First-principles data

Formula  Case  Functional  Remark  EB(C 1s) (adsorbate-free surface E_vac = 0, calibrated to one experimental line) [eV]
bare m-HfO2(-111) surface  C atom (in C2H6ClSi; bonded to 3 H and Si; one of 2 alike) of reacted SiMe2Cl2 (split into C2H6ClSi (on Hf and O) and Cl (on Hf)), 0.76 nm⁻² coverage  HSE06 ΔSCF on r²SCAN+rVV10 geometries  its lab check passed, but had no case like this; other products may be lower  289.82